Compound	Case	Method	Remark	Result
ZrO2 in the tetragonal P42/nmc phase with 3.12% tin substitution on the cation sublattice	zero external stress, random alloy modelled by one Zr31SnO64 SQS	r²SCAN+rVV10	-	mass density ρ 6.128 g/cc; effective polar vibrational mode frequency 203 cm^-1
OH-terminated amorphous SiO2 (4.1 OH nm⁻²)	reaction O-H* + MoO2Cl2 → O-MoO2Cl* + HCl at a full inhibitor layer of 2,2,6,6-tetramethyl-3,5-heptanedione (enol) (bound by Hthd + OH* → C11H19O2* + H2O; 1.4 per nm²), less one molecule per cell,, 1.45 nm² supercell, gas pressure 10 Pa	transition-state theory on optB88-vdW//r²SCAN+rVV10	not checked against measurements; one patch of a glass that a learned potential made; the slab has a lower form; with estimated vibrations	common logarithm of the net per-site reaction rate in s⁻¹ at 250 °C, competition from other reactions ignored 3.3; common logarithm of the net per-site reaction rate in s⁻¹ at 400 °C, competition from other reactions ignored 2.4; common logarithm of the net per-site reaction rate in s⁻¹ at 550 °C, competition from other reactions ignored 1.9
gas-phase reaction BH2(NHtBu) → BH + tBuNH2	-	ωB97M-V//PBE0-D3(BJ)	not checked against measurements	ΔH_rxn at 298 K 499.3 kJ mol⁻¹; Gibbs free energy change of the reaction at 298 K and 1 bar 455 kJ mol⁻¹; Gibbs free energy change of the reaction at 500 K and 1 bar 424 kJ mol⁻¹; Gibbs free energy change of the reaction at 700 K and 1 bar 392 kJ mol⁻¹
gas-phase reaction WBr5 + SiH4 → WHBr4 + SiH3Br	-	PBE0-D3(BJ)	not checked against measurements; spin-orbit coupling is treated only roughly	HTS − ΣH(separated reactants) at 298 K, one step 47.5 kJ mol⁻¹; entropic term ΔS‡ of the one-step barrier at 298 K and 1 bar, measured from separated reactants -142 J/(mol K)